Q: What does LAK on r2SCAN geometries give for an O atom (bonded to 2 In and 2 Zn at 2.04 to 2.17 Å) in amorphous InGaZnO4 (cooled at 3 K/ps) (defect-free, quenched sample 5) (remark: such values missed their lab check; a learned potential made the glass)?
A: The quadrupole coupling C_Q of ¹⁷O is 3.10 MHz.